[PBEsol] CoIr (P4/mmm) (remark: doubtful: the cell and its end members may not have kept one structure): energy of mixing from Ir and Co in the Fm-3m structure = 13.95 meV/atom